| compound | space group | system | theory | remark | ballistic conductance per unit cross-sectional area along the wire at 300 K [×10¹⁵ S/m²] |
|---|---|---|---|---|---|
| PtAl2 | Fm-3m, cubic | isolated [110] nanowire with a diameter of 0.46 nm, made, 4 atoms/cell, cell formula Al3Pt, competing magnetic solution, m_max = 0.04 μ_B, Σm_i = 0.1 μ_B | r2SCAN meta-GGA | not checked against measurements; another spin state competes | 1.81 |